crystal, case, theory, remark, ¹⁴N isotropic hyperfine coupling constant [MHz], dipolar hyperfine coupling T of ¹⁴N (A∥ = A_iso + 2T) [MHz], ¹⁴N quadrupole coupling constant e²qQ/h [MHz], net unpaired spin inside the atomic Voronoi polyhedron [electrons]
2H-AlN, "H interstitial adjacent to substitutional Mg on the Al site, charge -1, spin 1/2, about Cs symmetry, nucleus: N with 3 Al at 1.84 to 1.87 Å, 1 Mg at 2.04 Å and 1 H at 2.07 Å, 2.07 Å from the atom with the most spin, mean of 2 alike", PBEsol on HSE06 geometries, this charge is never the stable one, 17.0, 4.76, -0.65, 0.092